SrBi₆O₄(PO₄)₄ [No. 2]; DFT (r2SCAN); electron effective mass at 15° from the normal to the ab plane 0.71 m_e; effective electron mass at 16° to the [110] direction 3.0 m_e; effective electron mass at 18° to the [11̄0] direction 15 m_e
C₆H₁₄Cl₂N₂O₂Pt [No. 7]; r2SCAN+rVV10; DOS effective mass md* of the conduction band 10 m_e; effective density of states at the conduction band edge at room temperature 8.5e+20 per cm³; E_CB2 − E_CB1 0.00 eV; mh* 34 m_e; density of states effective mass of holes 13 m_e; valence band effective density of states Nv at room temperature 1.2e+21 per cm³